DFT results

We ran r²SCAN on PtRh2 (space group I4/mmm) and found that its N(E) within ~0.2 eV of EF is 1.501 states/eV per atom and its average vF is 4.469 10⁵ m/s. We ran HSE06 on Al3AuY4(110) (space group P4/mmm) (slab thickness = 12.6 Å) and found that its N(E) within ~0.2 eV of EF is 0.421 states/eV per atom. We ran r²SCAN on In2RuMg(010) (space group Cmcm) (slab thickness = 10.5 Å) and found that its N(E) within ~0.2 eV of EF is 0.355 states/eV per atom. When Ni2MoSi3(11-20) (space group R3m) (slab thickness = 3.7 Å) is calculated with PBEsol, the N(E) within ~0.2 eV of EF is 0.648 states/eV per atom.